Computed values

With r²SCAN, we obtain for MgHgS₂ (Cm, #8) a me*[010] of 0.19 m_0, an electron effective mass along [001] of 0.22 m_0 and an electron effective mass perpendicular to the bc plane of 0.24 m_0. With r2SCAN+rVV10, we obtain for InAsSe3 (Cmc21) an electron mass parallel to the a-axis of 0.15 m_0, a me*[010] of 0.32 m_0 and an electron effective mass along [001] of 0.57 m_0. With r²SCAN, we obtain for UTiO₅ (C2/c, #15) an electron effective mass along [001] of 7.1 m_0 and a me*[010] of 7.2 m_0. Calculations on CaP2 (P21/c) with r²SCAN yield an effective mass of electrons at an angle of 10° to the crystallographic c axis of 0.52 m_0, an effective mass of electrons at an angle of 10° to the normal of the (100) plane of 1.0 m_0 and a me*[010] of 1.1 m_0.